Computed values

## an isolated pair of neutral Ca and Fe atoms, lowest electronic state found, relative to the separate atoms
scalar-relativistic LDA results
remark: not checked against measurements
potential energy of interaction with the atoms 1.1 Å apart: 32.45 eV
potential energy of interaction with the atoms 1.2 Å apart: 18.35 eV
potential energy of interaction with the atoms 1.3 Å apart: 9.664 eV
potential energy of interaction with the atoms 1.4 Å apart: 4.568 eV
potential energy of interaction with the atoms 1.5 Å apart: 1.752 eV
potential energy of interaction with the atoms 1.6 Å apart: -0.006 eV

## isolated neutral Ru–Ba diatomic system, zero of energy at infinitely separated atoms, lowest electronic state obtained
scalar-relativistic Hartree-Fock results
remark: not checked against measurements
potential energy of interaction with the atoms 0.35 Å apart: 9075.6 eV
potential energy of interaction with the atoms 0.4 Å apart: 6280.7 eV
potential energy of interaction with the atoms 0.45 Å apart: 4541.4 eV
potential energy of interaction with the atoms 0.5 Å apart: 3370.4 eV
potential energy of interaction with the atoms 0.6 Å apart: 1914.0 eV
potential energy of interaction with the atoms 0.7 Å apart: 1110.4 eV

## isolated neutral Ba–Tl diatomic system, zero of energy at infinitely separated atoms, lowest electronic state obtained
scalar-relativistic MP2 results
remark: not checked against measurements; lacks spin-orbit coupling, which matters here
potential energy of interaction with the atoms 1.2 Å apart: 163.7 eV
potential energy of interaction with the atoms 1.3 Å apart: 110.5 eV
potential energy of interaction with the atoms 1.4 Å apart: 75.94 eV
potential energy of interaction with the atoms 1.5 Å apart: 52.88 eV
potential energy of interaction with the atoms 1.6 Å apart: 37.18 eV
potential energy of interaction with the atoms 1.8 Å apart: 18.73 eV

## isolated neutral Kr–Cd diatomic system, zero of energy at infinitely separated atoms, lowest electronic state obtained
scalar-relativistic ωB97M-V results
remark: not checked against measurements
potential energy of interaction with the atoms 2.2 Å apart: 2.818 eV
potential energy of interaction with the atoms 2.4 Å apart: 1.568 eV
potential energy of interaction with the atoms 2.6 Å apart: 0.879 eV
potential energy of interaction with the atoms 2.8 Å apart: 0.487 eV
potential energy of interaction with the atoms 3 Å apart: 0.260 eV
potential energy of interaction with the atoms 3.25 Å apart: 0.108 eV